Calculated properties

crystal, space group, case, functional, paramagnet's gap by DMFT [eV], mass enhancement by DMFT, "electronic heat capacity coefficient γ by DMFT, per formula unit [mJ/(mol K²)]", lasting local moment by DMFT [μB], instantaneous local moment by DMFT [μB]
Gd₂MnFeC₄, No. 25, "double counting: fixed, kelvin: 600", "PBEsol+DMFT at 600 K with a fixed double counting, paramagnetic", 0.0, 2.7, 44.7, 1.7, 2.51